DFT results

1. monoclinic AsGa4NP2 in Pm: HSE formation enthalpy -0.34 eV atom⁻¹